Computed values

Formula	Case	Method	Remark	Initial-state O 1s binding energy relative to the average for oxygen in the defect-free film [eV]	Initial-state ΔBE(O 1s) vs. the same atom without the defect [eV]
low-density amorphous InGaZnO₄ (4.75 g/cm³)	O atom (bonded to 2 In, 1 Ga and 1 Zn; 3.09 Å from the defect) at an O vacancy holding one H (charge +1; as H on metal; the missing O was bonded to 2 In and 1 Ga; nearest metals Ga at 1.8 Å, In at 2.3 Å, In at 2.7 Å, Zn at 3.2 Å and In at 3.5 Å)	r2SCAN	not checked against measurements; a learned potential made the glass; without the cell's charged background, about 0.2 eV higher per unit of positive charge; with the core hole its sign may differ	0.10	0.13